Zr-doped o-HfO<sub>2</sub> (Pca2₁) at 25% of the cation sites, with the dopants layered in successive adjacent cation planes perpendicular to b, stress-free, Hf24Zr8O64 cell, single domain, axis 1 the long one and 3 along the polarization as counted from fluorite
functional: HSE06
remark: not checked against measurements
elastic modulus C44: 97 GPa
elastic modulus C55: 91 GPa
elastic modulus C66: 133 GPa

electron-impact fragmentation of MgF<sub>2</sub> gas into the cation MgF⁺ and the atomic anion F⁻
functional: B2GP-PLYP-D3(BJ)//ωB97X-D3(BJ)
remark: not checked against measurements
minimum energy thermochemically required for the reaction at 0 K: 10.47 eV

Pd on W's site in free-standing monolayer 2H-WS2
functional: rev-vdW-DF2
remark: such values missed their lab check
(0/1+) charge transition level above the VBM: 0.22 eV
(0/1+) charge transition level below the CBM: 1.64 eV
(+1/0) transition level referenced to vacuum: -5.71 eV
(1−/0) charge transition level above the VBM: 1.38 eV
(1−/0) charge transition level below the CBM: 0.49 eV
(0/-1) transition level referenced to vacuum: -4.55 eV

substitution step from [B(OH)<sub>4</sub>]⁻ to [B(C<sub>2</sub>H<sub>3</sub>O<sub>2</sub>)(OH)<sub>3</sub>]⁻ in water (C<sub>2</sub>H<sub>4</sub>O<sub>2</sub> consumed, H<sub>2</sub>O released), ligand, in any protonation state: acetate
functional: ωB97M-V/SMD//B3LYP-D4 with no outer waters
remark: not checked against measurements, and ωB97M-V/SMD's mean absolute error on binding constants is 8.1 log units
base-10 logarithm of the equilibrium constant at 25 °C: 3.2
standard free energy of reaction (ΔG°_r, 25 °C): -18.1 kJ mol⁻¹

Mo<sub>2</sub>Cl<sub>10</sub>(s) → Mo<sub>2</sub>Cl<sub>10</sub>(g), molecular crystal, space group Pnma, 4 formula units per primitive cell
functional: r2SCAN-D4//rev-vdW-DF2
remark: the same calculation in rev-vdW-DF2 missed its lab check on differences between like compounds; the crystal's electronic state is unsure
electronic sublimation energy (no vibrational corrections): 110.9 kJ mol⁻¹
sublimation enthalpy ΔH<sub>sub</sub> at 298 K: 106.1 kJ mol⁻¹
change in D4 dispersion energy on sublimation (static, gas minus crystal): 73.1 kJ mol⁻¹

MoSi<sub>2</sub> (I4/mmm), C11b structure, under a constant hydrostatic pressure of 4 GPa, in tension along [001], other stresses relaxed, stress and strain counted from the hydrostatic state
functional: RPBE
true tensile stress at 1% strain: 4.61 GPa
true tensile stress at 2.5% strain: 10.8 GPa
true tensile stress at 5% strain: 19.3 GPa
true tensile stress at 7.5% strain: 25.6 GPa
true tensile stress at 10% strain: 30.2 GPa

HfF4(100), reaction HfBr2* + F* + SiBr4(g) → HfBr3* + SiFBr3(g) at a top Hf atom (originally bonded to 6 F), 1.52 nm² cell
functional: rev-vdW-DF2//r2SCAN+rVV10
remark: not checked against measurements; a state may be metastable
energy of reaction for ligand uptake: 0.19 eV

gas-phase dissociative electron attachment e⁻ + SiH2F(NsBu2) → SiHF(NsBu2) + H⁻
functional: r2SCAN-D4//ωB97X-D3(BJ)
remark: not checked against measurements
minimum energy thermochemically required for the reaction at 0 K: 3.13 eV

amorphous In2O3, O atom (bonded to 3 In; 2.40 Å from the defect) at interstitial H (charge +1; as a hydroxyl; nearest metals In at 2.6 Å, In at 2.6 Å, In at 2.8 Å, In at 2.8 Å and In at 3.5 Å)
functional: HSE06 on r2SCAN geometries
remark: such values missed their lab check; a learned potential made the glass
¹⁷O quadrupole coupling constant (C_Q): 3.60 MHz

sinoite (Si<sub>2</sub>N<sub>2</sub>O), C<sub>N</sub>-V<sub>O</sub> complex, charge 0, spin 1/2, about C1 symmetry, nucleus: Si with 1 O at 1.63 Å, 2 N at 1.72 Å and 1 C at 1.82 Å, 1.82 Å from the atom with the most spin
functional: HSE06
spin density integrated over the atom's Voronoi cell: 0.013 electrons
spin-up minus spin-down s occupation in the atom's PAW sphere: -0.004 electrons
integrated p spin density inside the atomic PAW sphere: -0.006 electrons
d contribution to the site's PAW-sphere spin magnetisation: 0.008 electrons

amorphous ternary oxide containing indium and gallium in a mole ratio of 1 to 1, nearest metal to an H on metal at an O vacancy holding two H (charge +2)
functional: LAK ΔSCF on r2SCAN geometries
remark: not checked against measurements; a learned potential made the glass; without the cell's charged background, about 0.2 eV higher per unit of positive charge; some sites aren't minima in HSE06
mean Ga 2p core-level binding-energy shift over 4 Ga sites (relative to the Ga mean in the defect-free film): 0.32 eV
Ga 2p BE shift vs. the defect-free film's Ga mean (lowest of 4 Ga sites): 0.11 eV
Ga 2p core-level binding energy shift relative to the Ga average in the defect-free film (maximum over 4 sites where the atom is Ga): 0.77 eV

Al(CH<sub>3</sub>)Cl* dissociation to Al(CH<sub>3</sub>)* + Cl* on the NiAl(110) surface exposing both Al and Ni
functional: r2SCAN+rVV10//rev-vdW-DF2
remark: the same calculation in rev-vdW-DF2 missed its lab check; no saddle was found on the path
ΔE<sub>max</sub> of the proposed path vs. adsorbed reactant: 0.34 eV

the gas-phase dissociation MoO2F2⁺ → MoOF2⁺ + O
functional: ωB97M-V//ωB97X-D3(BJ)
remark: not checked against measurements
ΔE of dissociation at 0 K: 3.58 eV

AlMe2Cl adsorbed on bare TiN(111), ending in Ti, coverage 1.08 per nm², reacted: split into AlCH3 (on Ti), CH3 (on Ti) and Cl (on Ti), 1 Al-C and 1 Al-Cl bonds opened
functional: rev-vdW-DF2
remark: the same calculation in r2SCAN+rVV10 missed its lab check; counts from the monomer, though the vapour can be largely dimers; other products may be lower
reactive adsorption energy from the gas (negative if exothermic): -4.75 eV

single Pt atom on freestanding graphene with a V3 defect
functional: r2SCAN+rVV10
remark: not checked against measurements; the atom falls into the opening, which then holds it; leaving the opening costs more
energy barrier for passing through the monolayer from the landing site: 0.00 eV

TaF<sub>5</sub>(PH<sub>3</sub>) → TaF<sub>5</sub> + PH<sub>3</sub> (gas phase)
functional: ωB97M-V//ωB97X-D3(BJ)
remark: not checked against measurements
bond strength (BDE, 0 K): 0.56 eV

single Hf atom on free-standing ML 1H-MoS<sub>2</sub> with one empty S column
functional: r2SCAN+rVV10
remark: not checked against measurements
energy barrier for passing through the monolayer from the landing site: 3.93 eV

CH<sub>3</sub>NCH_ads → CH<sub>2</sub>NCH_ads + H_ads on silicon-terminated TaSi<sub>2</sub>(10-12)
functional: harmonic transition-state theory on RPBE//rev-vdW-DF2
decadic logarithm of the forward rate coefficient in s⁻¹ at 200 °C: 0.3
decadic logarithm of the forward rate coefficient in s⁻¹ at 300 °C: 2.5
decadic logarithm of the forward rate coefficient in s⁻¹ at 400 °C: 4.0

wurtzite GaN with Y on 16.7% of the cation sites, stress-free, one quasi-random Ga40Y8N48 cell, lowest unconstrained path found for polarization reversal in 48 formula units
functional: r2SCAN
remark: not checked against measurements
switching barrier E<sub>b</sub>: 85.5 meV per formula unit

elementary step MoOF<sub>3</sub>* → MoOF<sub>2</sub>* + F* on O-covered Mo(110) with 10.7 preadsorbed O atoms per nm², 1.12 nm² cell
functional: harmonic transition-state theory on rev-vdW-DF2
remark: this method missed its lab check on clean surfaces' barriers; the layer rearranges into a higher form than its reference, and a lower one may exist; an adsorbed state may be short-lived; the layer has a lower arrangement that the search missed
log10 k<sub>b</sub> (s⁻¹ per site, unit coverages) at 300 °C: 4.3

wurtzite Al<sub>0.83</sub>Sc<sub>0.17</sub>N with 16.7% Lu on the cation sublattice, stress-free, one quasi-random Al32Sc8Lu8N48 cell
functional: PBEsol
√(C<sub>33</sub>^D/ρ): 7.21 km/s

GaP, W<sub>Ga</sub>, net spin 1 μB at charge 0 and 0 μB at charge -1
functional: r2SCAN
remark: such energies were too low in their lab check
E<sub>em</sub> for electron capture at q = 0 (vertical, if radiative): 0.56 eV
vertical defect-to-conduction-band transition energy, initial charge -1: 0.72 eV
vertical photoluminescence energy for hole capture at charge -1: 1.13 eV
vertical photoionisation energy for hole release from charge state 0: 1.28 eV

aqueous conversion of [Zn(C2H3O2)2(H2O)4] (octahedral, singlet, ligand bound by 2 carboxyl O) to [Zn(C2H3O2)2(H2O)3] (octahedral, singlet, ligand bound by 3 carboxyl O), balanced by liquid water; ligand, in any protonation state: acetate
functional: PBE0-D3(BJ)/SMD//B3LYP-D4 with no outer waters
remark: not checked against measurements
standard ΔG at 25 °C: -5.4 kJ mol⁻¹

Sn cluster with 2 atoms on Cu(100), lowest flat-lying form
functional: r2SCAN+rVV10
minimum Sn-Sn interatomic distance in the cluster: 2.93 Å
shortest adsorbate–Cu(surface) distance: 2.58 Å
sum of the Bader charges of the cluster atoms: 0.40 e
Σm_Hirshfeld over the cluster atoms (spin only): 0.0 μ_B
energy to detach the cluster from the support with its shape held frozen (positive if bound): 5.73 eV